Computed values

Calculations on MnFeGe (Pmmn) (+2.4% biaxial strain in the (001) plane, other dimensions held) with DFT-LDA yield a total energy per atom referenced to zero strain of 16.45 meV/atom and an average in-plane stress (σxx + σyy)/2 (tensile > 0) of 8.559 GPa.
Calculations on cubic perovskite BZO (-1% biaxial strain in the (110) plane) with r2SCAN meta-GGA yield a total energy per atom referenced to zero strain of 3.093 meV/atom and an average in-plane stress (σxx + σyy)/2 (tensile > 0) of -3.392 GPa.